DFT results

Q: What does MACE-MPA-0 (machine-learned potential) give for Sr₂Ca₂Mg₂SbAsP₂ in Cm, no. 8?
A: The aggregate shear-wave velocity V_S is 2.885 km s⁻¹ and the Debye temperature from elastic wave velocities is 318.2 K.

Q: What does rSCAN give for Ba₂Sr₂P₂O in I4/mmm, no. 139 ((001) plane strained biaxially by +2%)?
A: The calculated band gap E_g is 0.92 eV.

Task: estimate the DFT-PBEsol result for ScCuSnS₃ (scandium copper tin sulfide) in Ama2, no. 40.
Answer: aggregate shear-wave velocity V_S 2.140 km s⁻¹ and Debye temperature from elastic wave velocities 267.9 K

Q: What does HSEsol give for the La-Ga compound La₃Ga₂ in I4/mmm, no. 139 ((001) plane strained biaxially by +1.5%)?
A: The cell volume per atom is 28.3 Å3/atom.